{"formula": "HfFeAl5", "sg": "P4/mmm", "case": "-1.2% biaxial strain in the (110) plane", "xc": "DFT (PBEsol)", "remark": "doubtful: the average over energy may be far from the value at the Fermi level itself, and can even change the other way", "density of electronic states g(E) within roughly 0.2 eV on either side of the Fermi level [states/eV per atom]": 0.391}
{"formula": "MgY3Ga2", "sg": "P4/mmm", "xc": "DFT (r2SCAN)", "density of electronic states g(E) within roughly 0.2 eV on either side of the Fermi level [states/eV per atom]": 0.537, "G_VRH [GPa]": 35.63, "VRH Young's modulus [GPa]": 89.06, "second-order elastic constant C11 [GPa]": 89.10, "second-order elastic constant C12 [GPa]": 43.92, "second-order elastic constant C13 [GPa]": 47.35}
{"formula": "ScNbInC", "sg": "P-3m1", "xc": "DFT (PBEsol)", "density of electronic states g(E) within roughly 0.2 eV on either side of the Fermi level [states/eV per atom]": 0.434, "G_VRH [GPa]": 79.87, "VRH Young's modulus [GPa]": 197.1, "second-order elastic constant C11 [GPa]": 240.4, "second-order elastic constant C12 [GPa]": 72.87, "second-order elastic constant C13 [GPa]": 65.97}
{"formula": "MgReS4", "sg": "Cmmm", "xc": "MGGAC", "density of electronic states g(E) within roughly 0.2 eV on either side of the Fermi level [states/eV per atom]": 0.301, "spin polarisation near the Fermi level [%]": 33.41, "largest on-site spin moment [μB]": 0.958}